Calculated properties

| Crystal | Symmetry | Functional | Remark | Result |
|---|---|---|---|---|
| AlAuBr₄ | R-3m | PBE+D3(BJ) | - | D_calc 6.003 g/cm³; average nearest-neighbor distance 2.718 Å; a-axis lattice constant 3.874 Å; lattice parameter c 34.70 Å; avg. NN distance at the Br site (3 neighbors) 2.718 Å |
| Zn3S2Se | P3m1 | HSE06@PBE | - | computed minimum direct band gap 2.555 eV |
| AlBP₂ | Cm | DFT (PBEsol) | - | mean radius of the first coordination shell around the phosphorus site 2.063 Å |
| ordered Sn₀.₅Si₀.₅O₂ | C2 | revPBE | doubtful | hole effective mass (harmonic mean over directions) 6.551 m₀ |